Simulation summary

reaction MoCl* → Mo* + Cl* on Si-terminated tetragonal MoSi2(112) precovered with 7.3 Si per nm², surface cell area 1.24 nm² / optB88-vdW//rev-vdW-DF2 (remark: the same calculation in rev-vdW-DF2 missed its lab check on clean surfaces' barriers; the surface itself rearranges; the layer rearranges into a higher form than its reference, and a lower one may exist; the saddle has no imaginary mode on a rigid slab; the search may have missed a lower arrangement of the layer) / activation barrier from the adsorbed reactant 0.34 eV
cleavage of hydrogen from surface-bound Ti(CH3)Cl3, with Ti(CH2)Cl3 and H both staying adsorbed, on C54-TiSi2(111) terminated by silicon / rev-vdW-DF2 (remark: this method missed its lab check) / activation barrier from the adsorbed reactant 0.97 eV / energy of the transition state relative to the gas-phase reactant -0.13 eV
reaction Ni(cyclo[CCHCHCHCH])(CH2CHCH2)* → Ni(CH2CHCH2)* + cyclo[CCHCHCHCH]* on Ni/Si-terminated NiSi(111) / r2SCAN+rVV10//rev-vdW-DF2 (remark: the same calculation in rev-vdW-DF2 missed its lab check; the barrier may be far too high, as the path may not begin at the reactant's lowest pose; DFT didn't follow the whole path) / activation barrier from the adsorbed reactant 0.44 eV
the reaction Ru(CH2CHCHCH2)(PhEt)* → Ru(PhEt)* + CH2CHCHCH2* on Ru(10-11), PhEt: ethylbenzene / RPBE//rev-vdW-DF2 (remark: the barrier may be far too high, as the path may not begin at the reactant's lowest pose; the saddle is mainly another motion than the bond's breaking) / activation barrier from the adsorbed reactant 0.57 eV / energy of the transition state relative to the gas-phase reactant -1.39 eV
dissociation step *COH → *OH + *C on the (100) facet of TiN terminated by both N and Ti / RPBE//rev-vdW-DF2 / activation barrier from the adsorbed reactant 0.40 eV
CH2C(CH)C(CH2)CH2(a) → CH2C(CH2)C(CH)CH(a) + H(a) on the (110) face of CsCl-prototype RuSi terminated by both Ru and Si / RPBE//rev-vdW-DF2 / activation barrier from the adsorbed reactant 0.75 eV
surface reaction CCCCC(ads) → CCCC(ads) + C(ads) on Si-terminated IrSi(011) (lattice constants b < a < c) / RPBE//rev-vdW-DF2 / activation barrier from the adsorbed reactant 1.30 eV
reaction NiCp2* → Ni(cyclo[CCHCHCHCH])(Cp)* + H* on Ni-terminated δ-Ni2Si(100) (axes b < a < c) / RPBE//rev-vdW-DF2 / activation barrier from the adsorbed reactant 1.12 eV / energy of the transition state relative to the gas-phase reactant 0.69 eV